Calculated properties

compound	space group	method	result
epsilon-tantalum(III) nitride	P-62m	DFT-PBE	mean density of states in a window of roughly ±0.2 eV centred on EF 0.094 states/eV per atom
AuCo3	Pm-3m	DFT (LDA)	mean density of states in a window of roughly ±0.2 eV centred on EF 1.137 states/eV per atom; average Fermi velocity 3.346 10⁵ m/s; electron spin polarization in an energy window around EF -74.54 %; largest local spin magnetic moment μ_spin 1.617 μB